Computed values

Yb2CCl2 in P-3m1 by r²SCAN → theoretical band gap 0.00 eV
GdLuGa2Al4 in P4/mmm by r²SCAN → volume 18.5 Å³/atom